Calculated properties

clean cobalt (0001) surface, reaction Ru(acac)2(CO)2 → Ru(acac)2(CO)* + CO* (Ru(acac)2(CO)2 = bis(acetylacetonato)dicarbonylruthenium), 1.47 nm² periodic slab model by r²SCAN+rVV10 -> Bader partial charge on the reacting Co atom in the transition-state structure 0.05 e, Bader partial charge on the reacting Ru atom in the transition-state structure 1.10 e, Bader partial charge on the reacting C atom in the transition-state structure 0.69 e